First-principles data

Within RPBE on rescaled r2SCAN geometries, Ti on one Ru site paired with F displaced from the center of a second, vacant Ru site in Ru (space group P6_3/mmc) (96-atom host supercell) (remark: not checked against measurements; may include binding to the vacancy beside F; the interaction reaches far, so further shells and periodic images may matter; only an order of magnitude, with no vibrational entropy) is found to have an equilibrium log₁₀[c_pair/(c_1 c_2)] in dilute solution at 100 °C (c_1 and c_2 for unpaired atoms, all concentrations per host atom) of 12.7 and an equilibrium log₁₀[c_pair/(c_1 c_2)] in dilute solution at 400 °C (c_1 and c_2 for unpaired atoms, all concentrations per host atom) of 7.3.
The Co_Cu + H_i defect complex in cubic copper (space group Fm-3m, no. 225) (108-site supercell) was studied in RPBE on rescaled r2SCAN geometries (remark: not checked against measurements; only an order of magnitude, with no vibrational entropy), where its equilibrium log₁₀[c_pair/(c_1 c_2)] in dilute solution at 100 °C (c_1 and c_2 for unpaired atoms, all concentrations per host atom) equals 3.2 and its equilibrium log₁₀[c_pair/(c_1 c_2)] in dilute solution at 400 °C (c_1 and c_2 for unpaired atoms, all concentrations per host atom) equals 2.3.